First-principles data

## hexagonal gallium nitride, Ir_Ga defect, charge -1, spin 3/2, about C3v symmetry, nucleus: N with 3 Ga at 1.90 to 1.91 Å and 1 Ir at 2.14 Å, 2.14 Å from the atom with the most spin, mean of 3 alike
HSE06 hybrid DFT results
principal component of A(¹⁴N) with the smallest absolute value: 6.23 MHz
¹⁴N principal hyperfine coupling constant (middle by magnitude): 6.37 MHz
largest-magnitude principal value of the ¹⁴N hyperfine tensor: 10.2 MHz
core spin-polarisation contribution to the ¹⁴N Fermi contact term: -2.28 MHz

## β-silicon nitride in P6₃/m, hexagonal, Si_N–Hf_Si center, charge -2, spin 1/2, on the N site with 3 Si at a mean 1.74 Å, about C1 symmetry, nucleus: N with 3 Si at 1.74 to 1.75 Å, 2.79 Å from the atom with the most spin
HSE06 hybrid DFT results
principal component of A(¹⁴N) with the smallest absolute value: 8.95 MHz
¹⁴N principal hyperfine coupling constant (middle by magnitude): 9.05 MHz
largest-magnitude principal value of the ¹⁴N hyperfine tensor: 15.3 MHz
core spin-polarisation contribution to the ¹⁴N Fermi contact term: -1.89 MHz

## wurtzite aluminum nitride, Pd_Al defect, charge -2, spin 1/2, about Cs symmetry, nucleus: N with 3 Al at 1.79 to 1.82 Å and 1 Pd at 2.20 Å, 2.2 Å from the atom with the most spin, mean of 2 alike
HSE06 hybrid DFT results
principal component of A(¹⁴N) with the smallest absolute value: 1.02 MHz
¹⁴N principal hyperfine coupling constant (middle by magnitude): 1.30 MHz
largest-magnitude principal value of the ¹⁴N hyperfine tensor: 9.20 MHz
core spin-polarisation contribution to the ¹⁴N Fermi contact term: -2.25 MHz

## h-boron nitride, Mg_B–Mg_B center, at the measured lattice, charge -1, spin 1/2, about C1 symmetry, nucleus: N with 1 B at 1.38 Å and 2 Mg at 1.92 to 2.00 Å, with the most spin
HSE06 hybrid DFT results
remark: this charge is never the stable one
principal component of A(¹⁴N) with the smallest absolute value: -6.52 MHz
¹⁴N principal hyperfine coupling constant (middle by magnitude): -9.61 MHz
largest-magnitude principal value of the ¹⁴N hyperfine tensor: 108 MHz
core spin-polarisation contribution to the ¹⁴N Fermi contact term: -39.4 MHz

## rocksalt magnesium oxide, Na_Mg–N_O center, charge +3, spin 1/2, about C1 symmetry, nucleus: N with 2 O at 1.36 to 1.37 Å, 3 Mg at 1.96 to 2.35 Å and 1 Na at 2.31 Å, part of the defect and with the most spin
HSE06 hybrid DFT results
principal component of A(¹⁴N) with the smallest absolute value: 0.65 MHz
¹⁴N principal hyperfine coupling constant (middle by magnitude): 2.21 MHz
largest-magnitude principal value of the ¹⁴N hyperfine tensor: 110 MHz
core spin-polarisation contribution to the ¹⁴N Fermi contact term: -35.7 MHz

## diamond-cubic Ge in Fd-3m, C on Ge's site next to N on Ge's site, at the measured lattice, charge 0, spin 1/2, about C3v symmetry, nucleus: N with 3 Ge at 1.94 to 1.95 Å, part of the defect, 3.61 Å from the atom with the most spin
HSE06 hybrid DFT results
principal component of A(¹⁴N) with the smallest absolute value: 3.60 MHz
¹⁴N principal hyperfine coupling constant (middle by magnitude): 3.60 MHz
largest-magnitude principal value of the ¹⁴N hyperfine tensor: 4.53 MHz
core spin-polarisation contribution to the ¹⁴N Fermi contact term: -0.18 MHz

## sinoite (disilicon dinitride oxide), Co_Si defect, charge 0, spin 5/2, about C1 symmetry, nucleus: N with 2 Si at 1.70 to 1.71 Å and 1 Co at 1.83 Å, 1.83 Å from the atom with the most spin
HSE06 hybrid DFT results
principal component of A(¹⁴N) with the smallest absolute value: 5.58 MHz
¹⁴N principal hyperfine coupling constant (middle by magnitude): 10.6 MHz
largest-magnitude principal value of the ¹⁴N hyperfine tensor: 11.7 MHz
core spin-polarisation contribution to the ¹⁴N Fermi contact term: -3.62 MHz

## hafnium oxide in Pca2₁, orthorhombic, N_O–F_O center, charge -1, spin 1/2, on the O site with 3 Hf at a mean 2.10 Å and the O site with 4 Hf at a mean 2.18 Å, about C1 symmetry, nucleus: N with 4 Hf at 2.09 to 2.20 Å, part of the defect, 4.64 Å from the atom with the most spin
HSE06 hybrid DFT results
remark: this charge is never the stable one; the electron may be partly the host's own
principal component of A(¹⁴N) with the smallest absolute value: 0.04 MHz
¹⁴N principal hyperfine coupling constant (middle by magnitude): -0.05 MHz
largest-magnitude principal value of the ¹⁴N hyperfine tensor: -0.07 MHz
core spin-polarisation contribution to the ¹⁴N Fermi contact term: 0.01 MHz